Simulation summary

Task: estimate the DFT (PBE) result for SnSc3B in Pm-3m.
Answer: shear modulus 69 GPa and Young's modulus 162 GPa

Q: What does r2SCAN meta-GGA give for Mn2Sc in Ama2?
A: The shear modulus is 59 GPa and the Young's modulus is 136 GPa.

Task: estimate the r2SCAN+U result for CoBO3 in R-3c.
Answer: shear modulus 162 GPa and Young's modulus 397 GPa

Task: estimate the r2SCAN meta-GGA result for LiMgB in P63/mmc.
Answer: shear modulus 32 GPa and Young's modulus 77 GPa

Task: estimate the r2SCAN meta-GGA result for PdSeO4 in C2/c.
Answer: shear modulus 12 GPa and Young's modulus 30 GPa

Q: What does r2SCAN meta-GGA give for L10 ZnPt in P4/mmm?
A: The shear modulus is 72 GPa and the Young's modulus is 192 GPa.

Q: What does r2SCAN meta-GGA give for TiMn2Si6 in C222 (no spin)?
A: The shear modulus is 149 GPa and the Young's modulus is 354 GPa.

Task: estimate the r2SCAN meta-GGA result for V2PtC in P63/mmc.
Answer: shear modulus 127 GPa and Young's modulus 327 GPa